Formula & Space group & System & Method & Remark & Result \\
\hline
V4WRu & P4/mmm & - & r²SCAN+SOC & - & DOS within ~0.4 eV of EF 0.683 states/eV per atom \\
AlSnS2 & I4/mcm & - & DFT-LDA & - & DOS within ~0.4 eV of EF 0.304 states/eV per atom \\
Ba3CaFe2Se9 & P3m1 & - & PBEsol+SOC & not the ground state & DOS within ~0.4 eV of EF 0.708 states/eV per atom; largest single-site spin moment (m_max) 2.699 Bohr magnetons; largest magnitude of the atomic orbital moment μL 0.112 Bohr magnetons \\
CuPt & Pmma & - & HISS & - & DOS within ~0.4 eV of EF 0.362 states/eV per atom \\
CaAg2Au3 & R3m & - & DFT (PBEsol) & - & DOS within ~0.4 eV of EF 0.360 states/eV per atom; Hill shear modulus 35.42 GPa; E_VRH 95.84 GPa; maximum zone-centre vibrational frequency of the computational cell 237.7 cm^-1; mixing enthalpy with respect to F-43m CaAu5 and F-43m CaAg5 -50.41 meV per atom; νH 0.353 \\
Sb2AsP9 & P1 & - & DFT-LDA & - & DOS within ~0.4 eV of EF 0.220 states/eV per atom \\
MgAl2B6 & R-3m & - & rSCAN & - & DOS within ~0.4 eV of EF 0.090 states/eV per atom \\
Nb2VAu2 & Fmmm & - & DFT (PBEsol) & doubtful: it relaxed to a cell whose proportions differ from the given one's by over 8% & DOS within ~0.4 eV of EF 0.726 states/eV per atom \\
HfTiGe & Ima2 & - & HSE12s & - & DOS within ~0.4 eV of EF 0.389 states/eV per atom; Hill shear modulus 98.40 GPa; E_VRH 240.7 GPa; maximum zone-centre vibrational frequency of the computational cell 297.3 cm^-1; mixing enthalpy with respect to I4/mcm Hf2Ge and I4/mcm Ti2Ge 35.66 meV per atom; νH 0.223 \\
Pt3Au6Zn2Hg & Cmm2 & - & DFT (r2SCAN) & - & DOS within ~0.4 eV of EF 0.291 states/eV per atom; maximum zone-centre vibrational frequency of the computational cell 178.1 cm^-1; mixing enthalpy with respect to P4mm PtAu2Zn and P4mm PtAu2Hg 19.51 meV per atom \\
PdAuNi2Sn8 & I4/mmm & - & hybrid DFT (HSE06) & - & DOS within ~0.4 eV of EF 0.340 states/eV per atom; Hill shear modulus 26.87 GPa; E_VRH 73.19 GPa; maximum zone-centre vibrational frequency of the computational cell 174.3 cm^-1; mixing enthalpy with respect to P4/mmm PdNiSn4 and P4/mmm AuNiSn4 1.386 meV per atom; νH 0.362 \\
Co4SiGe & Imma & keeping the Pd4SiGe lattice & DFT (r2SCAN) & - & DOS within ~0.4 eV of EF 0.888 states/eV per atom; electron spin polarization in an energy window around EF -43.49 %; largest single-site spin moment (m_max) 1.961 Bohr magnetons \\
W8Al3B & P422 & - & DFT (PBEsol) & - & DOS within ~0.4 eV of EF 0.650 states/eV per atom; Hill shear modulus 120.0 GPa; E_VRH 312.0 GPa; maximum zone-centre vibrational frequency of the computational cell 573.2 cm^-1; mixing enthalpy with respect to I4/mcm W2B and I4/mcm W2Al 42.81 meV per atom; νH 0.300 \\
Ti6TaMoGe4 & C2/m & - & vdW-DF3-opt2 & - & DOS within ~0.4 eV of EF 0.725 states/eV per atom \\
Nb2IrAl3 & P63/mmc & - & hybrid DFT (HSE06) & - & DOS within ~0.4 eV of EF 0.415 states/eV per atom \\
La6BiS12 & R-3 & - & hybrid DFT (HSE06) & doubtful & DOS within ~0.4 eV of EF 0.122 states/eV per atom \\
MgHfPd2 & Cmmm & - & HISS & - & DOS within ~0.4 eV of EF 0.412 states/eV per atom \\
Rh3CuAl2 & P4/mmm & - & rev-vdW-DF2 & - & DOS within ~0.4 eV of EF 0.606 states/eV per atom \\
Li3Rh6SiGe2 & Immm & - & DFT (PBEsol) & - & DOS within ~0.4 eV of EF 0.274 states/eV per atom; Hill shear modulus 108.9 GPa; E_VRH 275.9 GPa; maximum zone-centre vibrational frequency of the computational cell 487.6 cm^-1; mixing enthalpy with respect to Fm-3m LiRh2Ge and Fm-3m LiRh2Si 1.690 meV per atom; νH 0.267 \\
B2 CoAl & Pm-3m & - & vdW-DF2 & - & DOS within ~0.4 eV of EF 0.564 states/eV per atom \\
TaFeCoSi & F-43m & - & rVV10 & - & DOS within ~0.4 eV of EF 0.351 states/eV per atom; electron spin polarization in an energy window around EF 57.13 %; largest single-site spin moment (m_max) 1.069 Bohr magnetons \\
CaZnF5 & C2/c & - & hybrid DFT (HSE06) & - & DOS within ~0.4 eV of EF 0.357 states/eV per atom \\
TiGeTe4 & P21212 & - & r²SCAN+SOC & - & DOS within ~0.4 eV of EF 0.544 states/eV per atom \\
SrScPt2Zn & F222 & - & DFT (PBEsol) & - & DOS within ~0.4 eV of EF 0.538 states/eV per atom \\